{"compound": "W (tungsten)", "space_group": "Im-3m", "system": "ruthenium atoms randomly occupying tungsten lattice sites, defect-to-lattice-site ratio 6.0:100", "method": "DFT (PBEsol)", "root-mean-square displacement of the atoms from their lattice sites [Å]": 0.03, "largest principal strain against the perfect crystal at equal volume (in any cell, uncertain by up to 2 points) [%]": 0.1}
{"compound": "Ru (ruthenium)", "space_group": "P6_3/mmc", "system": "rhodium atoms randomly occupying ruthenium lattice sites, defect-to-lattice-site ratio 25.0:100", "method": "DFT (PBEsol)", "root-mean-square displacement of the atoms from their lattice sites [Å]": 0.02, "largest principal strain against the perfect crystal at equal volume (in any cell, uncertain by up to 2 points) [%]": 0.2}
{"compound": "Mo", "space_group": "Im-3m", "system": "randomly placed Zn atoms on Mo sites, 3.0 per 100 lattice sites", "method": "DFT (PBEsol)", "root-mean-square displacement of the atoms from their lattice sites [Å]": 0.02, "largest principal strain against the perfect crystal at equal volume (in any cell, uncertain by up to 2 points) [%]": 0.1}
{"compound": "Cu2Al3", "space_group": "P-3m1", "system": "random vacancies on the Cu sublattice, defect-to-lattice-site ratio 6.0:100, corresponding to 15% of the copper positions", "method": "DFT (PBEsol)", "root-mean-square displacement of the atoms from their lattice sites [Å]": 0.12, "largest principal strain against the perfect crystal at equal volume (in any cell, uncertain by up to 2 points) [%]": 0.5}
{"compound": "Mo3Al", "space_group": "Pm-3n", "system": "oxygen atoms inserted at random interstitial positions, defect-to-lattice-site ratio 3.1:100", "method": "DFT (PBEsol)", "root-mean-square displacement of the atoms from their lattice sites [Å]": 0.09, "largest principal strain against the perfect crystal at equal volume (in any cell, uncertain by up to 2 points) [%]": 0.4, "mean number of Al neighbors of an interstitial": 1, "mean number of Mo neighbors of an interstitial": 3.1}